Simulation summary

According to GGA-PBE, calcite-type NaNO3 (at 6 GPa) (remark: doubtful) has a lowest optical phonon at the zone centre (negative if imaginary) of 34.11 cm⁻¹. At the r²SCAN level, CoAg2Cu (Pmm2) (at 6 GPa) shows a density of states within about 0.2 eV of the Fermi level of 0.367 states/eV per atom, a mean Fermi velocity of 5.978 10⁵ m/s, a spin polarisation near the Fermi level of -31.21 % and a largest spin moment on one atom of 1.985 μB. According to GGA-PBE, CsCaIBr2 (P4/mmm) has an energy of formation of -1.95 eV per atom. At the GGA-PBEsol level, MgZnO2 (Pc) shows a lattice constant a of 6.079 Å, a lattice constant b of 5.653 Å, a lattice constant c of 6.121 Å, a density of 4.262 g/cm³, a mean distance to the nearest neighbour of 1.967 Å and a β of the conventional cell of 115.6 °. According to DFT-LDA, a sheet of GeSb2S4 (on the lattice of GeSb2Se4) (remark: doubtful) has a density of states within about 0.2 eV of the Fermi level of 0.138 states/eV per atom. At the r²SCAN level, InGa2Al3N6 (P3m1) (-2.4% biaxial strain in the (10-10) plane) shows a volume of 11.2 Å³ per atom. According to r²SCAN, SrZn2Si2 (P-3m1) has a theoretical band gap of 0.00 eV. At the r2SCAN+D3(BJ) level, InGaPAs (P3m1) shows a volume of 23.9 Å³ per atom. At the GGA-PBE level, Sr2MnAs2 (Cmcm) shows a lattice constant a of 6.995 Å, a lattice constant b of 14.41 Å and a lattice constant c of 5.094 Å. At the PET-OMAD-S+D3(BJ) (machine-learned potential) level, TiAsCl (P3m1) (-1% biaxial strain in the (0001) plane) shows an energy relative to the unstrained cell of 0.366 meV/atom and a mean in-plane stress, positive in tension of -0.264 GPa. According to optB86b-vdW, TaNbP2 (R-3m) (remark: doubtful: it includes the strain energy of another functional's geometry) has an energy of formation of -0.53 eV per atom. According to PBE+SOC, Cs4InVP4 (I222) (sheared by +4.5% between the [010] and [100] axes) has a theoretical smallest direct gap of 0.198 eV.